Calculated properties

(100)-oriented LiCl2 surface [P-1], 14.0 Å thin film
functional: PBEsol
electron affinity: 4.3 eV

(001)-oriented LaSeO3F surface [P2_1/m], 20.1 Å thin film
functional: PBEsol
electron affinity: 1.5 eV

(100)-oriented ordered Cd0.2Zn0.8S surface [Imm2], 5.8 Å thin film
functional: HSE06
electron affinity: 3.3 eV

ordered W0.5Mo0.5SSe, N atom occupying a S lattice site (next to 2 Mo and 1 W) in a sheet, sublattice concentration 1/12
functional: HSE06
remark: doubtful
electron affinity: 4.7 eV